First-principles data

α-cristobalite SiO2(101) with 4.9 single silanols per nm², O atom (in C3H7AlO; bonded to C and Al; accepting an H bond from O) of the adsorbed product of the step O-AlMe(OiPr)* + H → O-Al(OiPr)* + CH4 (earlier: AlMe2(OiPr) monomer binds at O-H and loses Me as CH4), coverage 0.61 per nm² by PBEsol ΔSCF on r²SCAN+rVV10 geometries (remark: its lab check passed, but had no case like this; the product may have lower forms) -> O 1s core ionization energy (relative to the vacuum level of the surface with no adsorbate, calibrated using one experimental peak) 536.90 eV, O 1s CLS relative to the substrate component -1.04 eV